{"formula": "perovskite RbUO3", "xc": "Boltzmann equation in r2SCAN+rVV10", "ratio of coherence conductivity κ_c to total lattice thermal conductivity κ_L at 300 K (BTE with the r2SCAN functional) [%]": 2.66, "mean relative phonon linewidth at 300 K (BTE, r2SCAN) [%]": 1.80}
{"formula": "MgAuGa", "sg": "P-62m", "xc": "r²SCAN", "rigidity modulus [GPa]": 36, "tensile modulus [GPa]": 95}